First-principles data

Task: estimate the rev-vdW-DF2 result for Mo(N(CH3)2)(NH3) adsorbed on Mo/N-terminated β-Mo2N(001).
Answer: shortest Mo(adsorbate)–Mo(surface) bond length 2.27 Å, minimum bond length from adsorbed-species nitrogen to surface molybdenum 2.19 Å, longest molybdenum-nitrogen bond length in the adsorbate 2.25 Å and longest carbon-nitrogen bond length in the adsorbate 1.48 Å

Q: What does rev-vdW-DF2 give for Mo(CH3C(CH2)(CH3)N)((CH3)3CN)Cl2 adsorbed on Mo(110)?
A: The shortest Mo(adsorbate)–Mo(surface) bond length is 2.51 Å, the minimum bond length from adsorbed-species carbon to surface molybdenum is 2.27 Å, the minimum bond length from adsorbed-species hydrogen to surface molybdenum is 2.04 Å, the minimum bond length from adsorbed-species nitrogen to surface molybdenum is 2.08 Å, the minimum bond length from adsorbed-species chlorine to surface molybdenum is 2.58 Å and the d_C–H of the adsorbed species is 1.15 Å.